Calculated properties

[r2SCAN] amorphous In-Ga-Zn-O (In:Ga:Zn = 1:3:6), O atom (bonded to 1 In and 2 Zn; to 1 In, 1 Ga and 2 Zn without the defect; 2.79 Å from the defect) at interstitial H (charge -1; as a hydroxyl; nearest metals Zn at 2.3 Å, Zn at 2.4 Å, Ga at 2.6 Å, Zn at 2.6 Å and In at 3.0 Å) (remark: such values missed their lab check; a learned potential made the glass; metals trap two of the electrons, and in HSE06 such forms are almost never as stable as charge +1; includes a lasting rearrangement of the glass): ¹⁷O C_Q = -3.68 MHz, ηQ = 0.80
[LAK on r2SCAN geometries] amorphous InGaZnO₄, O atom (bonded to 3 In and 1 Ga; to 2 In and 1 Ga without the defect; 3.33 Å from the defect) at interstitial H (charge +1; as a hydroxyl; nearest metals Ga at 2.6 Å, In at 2.7 Å, In at 2.7 Å, Ga at 3.0 Å and Zn at 3.4 Å) (remark: such values missed their lab check; a learned potential made the glass; includes a lasting rearrangement of the glass): ¹⁷O C_Q = 3.30 MHz